Q: What does r2SCAN+rVV10 give for the etch step (*NH)2(*O)SiF + HF(g) + NH3(g) → (*NH)2SiF2 + *OH + NH3(g) (HF breaking the Si-O back bond, with NH3 as the proton's relay; NH in place of two of the site's O neighbours) on α-cristobalite SiO2(101) at a single-silanol coverage of 4.9 groups/nm² (1.63 nm² cell)?
A: The length of the new Si-F bond in the product is 1.61 Å and the length of the new O-H bond in the product is 0.97 Å.

Q: What does HSE06 give for an interfacial N dangling bond backed by three Ga, with F added, in Al2O3/GaN(0001) (1.2 Å into the GaN from interface 2, the N face, (000-1), of GaN against Al2O3) (remark: one site in one model; the passivant doesn't stay bonded at the defect; the defect moves or rebonds away from this site; its depth differs with its charge)?
A: The net spin moment (charge state -2) is 0.00 μB, the length of the F atom's shortest bond, to Al (charge state -2) is 1.855 Å and the intrinsic atomic orbital (IAO) charge of the F atom (charge state -2) is -0.52 e.

Task: estimate the LAK on r2SCAN+rVV10 geometries result for As-doped 2H-MoS2 (P63/mmc) with 1.56% of S sites substituted (5.8×10²⁰ cm⁻³) (bulk layered crystal, periodic array of neutral dopants, at the undoped r2SCAN+rVV10 lattice, no spin-orbit coupling) (remark: the same calculation in HSE06 missed its lab check).
Answer: optical effective mass (undoped host with as many holes in rigid bands) 0.836 m_e and unscreened plasma energy (undoped host with as many holes in rigid bands) 0.975 eV

Task: estimate the HSE06 on r2SCAN geometries result for an O atom (bonded to 1 In, 1 Ga and 2 Zn at 1.89 to 2.13 Å) in amorphous In-Ga-Zn oxide (In:Ga:Zn = 3:2:1) (defect-free, quenched sample 8) (remark: such values missed their lab check; a learned potential made the glass).
Answer: quadrupole coupling C_Q of ¹⁷O 2.73 MHz

Q: What does optB86b-vdW on r2SCAN geometries give for Fe diffusion via vacancies in V2AlC (space group P63/mmc) (on Al's site, paired with a vacancy of Al) (remark: the same calculation in r2SCAN missed its lab check)?
A: The activation energy of diffusion at a fixed vacancy concentration is 0.97 eV.

Task: estimate the PBEsol ΔSCF on r2SCAN+rVV10 geometries result for a surface Zn atom (bonded to 3 O, and to O of the adsorbate; level with the adsorbate-free surface's top heavy atom) beside intact adsorbed MeOH on pristine (10-10)-oriented slab of wurtzite-phase ZnO (coverage 0.75 per nm²) (remark: its calibration, in a metal, may not carry over).
Answer: core-level Zn 2p3/2 binding energy (from the vacuum level of the adsorbate-free surface, calibrated to one measured line) 1026.23 eV

Task: estimate the r2SCAN+rVV10 result for the band of the in-plane vibration of H bonded to three Ir (the lower in wavenumber of 2 such; one mode per cell) at the reacting site after the step Ru(EtCp)2 → C14H17Ru* + H* (Ru(EtCp)2 dissociates at a C-H bond of an ethyl's CH3) on bare Ir(111) (1.0 nm² cell) (remark: not checked against measurements; the product may have lower forms).
Answer: infrared intensity (per cell, field normal to the surface) 0.0 km/mol

Task: estimate the rev-vdW-DF2 result for MoO2I2(ads) → MoO2I(ads) + I(ads) on Mo(321) at a B precoverage of 16.2 nm⁻² (1.11 nm² cell) (remark: this method missed its lab check on clean surfaces' barriers; it may split as it lands; the search may have missed a lower arrangement of the layer; no saddle was found on the path).
Answer: energy of the proposed path's top above the adsorbed reactant 0.15 eV

Q: What does r2SCAN give for VSi2 (space group P6222) (C40 structure, in shear on (0001) along [01-10], other stresses relaxed)?
A: The strain normal to the plane (at 1.4% shear strain) is 0.0 %, the strain normal to the plane (at 3.5% shear strain) is 0.1 %, the strain normal to the plane (at 7% shear strain) is 0.2 %, the strain normal to the plane (at 10.5% shear strain) is 0.5 %, the strain normal to the plane (at 14% shear strain) is 0.9 % and the strain normal to the plane (at 17.5% shear strain) is 1.4 %.

Q: What does r2SCAN+rVV10 give for a gain peak (mostly the symmetric Si-H stretch of SiH3 bonded to Si) in the infrared difference spectrum (after less before, reacting groups only, field normal to the surface, 20 cm-1 line width) of the step SiH3Cl(g) → SiH3* + Cl* (at the two atoms of one dimer (bare Si and bare Si)) on otherwise hydrogen-saturated 2×1 silicon (001) surface (2.4 nm² cell) (remark: the product may have lower forms)?
A: The harmonic wavenumber is 2202 cm-1.

Task: estimate the optB88-vdW//rev-vdW-DF2 result for CH3F* → CH3* + F* on Co/Si-terminated CoSi2(110) (remark: the same calculation in rev-vdW-DF2 missed its lab check).
Answer: activation barrier from the adsorbed reactant 0.83 eV and energy of the transition state relative to the gas-phase reactant 0.50 eV

Q: What does ωB97M-V/SMD//B3LYP-D4 give for the INT2 structure on the aqueous-phase pathway for Ge–Si scission of Ge(SiH3)(OH)2-SiH3 (a molecular model of SiGe) by the HF2⁻ anion (6 further explicit waters, etchant at 1 mol/L, associative path; at this point: with the bond broken and a new group on the center)?
A: The intrinsic atomic orbital charge on the central Ge is 1.37 e, the intrinsic atomic orbital charge on the leaving Si is -0.27 e and the Ge-F Wiberg bond order (new bond) is 0.59.

Task: estimate the PBE0-D3(BJ)/SMD//B3LYP-D4 result for aqueous Si-O scission with HF as the etching species (Si(OH)F2-OSiH3 cluster for SiO2) (6 further explicit waters, etchant at 1 mol/L, associative path) (remark: this method missed its lab check; in ωB97M-V/SMD it lies below a neighboring minimum, so is no barrier from that side).
Answer: Gibbs energy of the second transition state relative to the separated reactants (H transfer, 25 °C) 30.4 kJ/mol

Q: What does r2SCAN on HSE06 geometries give for the (Si_Zr–Si_Zr) defect complex in monoclinic ZrO2 (space group P21/c) (charge -1, spin 1/2, about C1 symmetry, nucleus: Zr with 7 O at 2.03 to 2.31 Å, 5.79 Å from the atom with the most spin) (remark: hardly checked against measurements for such a metal; this charge is never the stable one; much of the isotropic part may be the PAW potential's error; the isotropic part is numerically unsure by about 3 MHz; the orbital term is left out, and may be large; the isotropic part lacks core polarization; in a test radical the isotropic part was over 25% off the all-electron value)?
A: The isotropic ⁹¹Zr hyperfine coupling a is -6.59 MHz.

Q: What does RPBE on r2SCAN geometries give for Li diffusion via vacancies in TiB2 (space group P6/mmm) (on Ti's site, paired with a vacancy of Ti) (remark: not checked against measurements; activation energies built on it missed their lab check)?
A: The migration barrier (within the (001) plane) is 4.76 eV, the upper bound on the migration barrier (in all three dimensions) is 8.17 eV and the top of the highest hop in which the guest moves (above the lowest guest-vacancy pair) is 1.59 eV.

Task: estimate the r2SCAN with a full core hole result for an O atom (neighbours Ga at 1.84 Å (which has 4 O), Ga at 1.89 Å (4 O), Ga at 1.92 Å (4 O); 2.33 Å from the defect) at an O vacancy (charge +2; the missing O was bonded to 3 Ga; nearest metals Ga at 1.9 Å, Ga at 2.2 Å, Ga at 2.3 Å, Ga at 3.0 Å and Ga at 3.5 Å) in amorphous gallium-zinc oxide (5:1 Ga:Zn) (1 eV broadening, energy scale calibrated to ZnO's measured peak) (remark: such values missed their lab check; a learned potential made the glass).
Answer: onset of the O K-edge absorption (where the cross-section reaches 0.25 Mb) 533.06 eV, centroid of the O K-edge absorption (over 528 to 548 eV) 538.84 eV, peak energy of the O K-edge absorption (1st of 2 peaks) 534.5 eV and peak energy of the O K-edge absorption (2nd of 2 peaks) 537.5 eV